Calculations on Zn5Se4Te (space group I-4m2) with HSE06 yield a theoretical band gap of 1.95 eV.
Calculations on TaNbP2 (space group No. 44) (-0.5% [100] uniaxial strain) with MACE-MPA-0 (machine-learned potential) yield a lowest optical phonon at the zone centre (negative if imaginary) of 123.2 cm⁻¹.